DFT results

VTaO4 (space group I41md), +1% biaxial strain parallel to (001) by LDA => density of states N(E) averaged over approximately E_F ± 0.4 eV 0.380 states/eV per atom, spin polarisation near the Fermi level 83.56 %, maximum spin magnetic moment on a single atom 1.696 Bohr magnetons
W2TiRuO8 (space group Pm), +1% biaxial strain parallel to (001) by PBE => density of states N(E) averaged over approximately E_F ± 0.4 eV 0.428 states/eV per atom, strain energy E_s 1.909 meV per atom, mean in-plane stress σ_∥ (positive = tensile) 2.647 GPa